With LAK ΔSCF on r2SCAN geometries, we obtain for a Ga atom (with a share of the trapped electrons; neighbours O at 1.89, 1.90 and 1.93 Å; nearest metal Zn at 2.42 Å; 3.73 Å from the defect) at interstitial H (charge -1; as a hydroxyl; nearest metals Zn at 2.4 Å, Zn at 2.6 Å, In at 2.8 Å, Zn at 3.2 Å and In at 3.3 Å) in low-density a-InGaZnO4 (ρ = 5.53 g/cm³) (remark: not checked against measurements; a learned potential made the glass; metals trap two of the electrons, and in HSE06 such forms are almost never as stable as charge +1; without the cell's charged background, about 0.2 eV higher per unit of positive charge) a Ga 2p core-level binding energy shift relative to the Ga average in the defect-free film of -0.76 eV.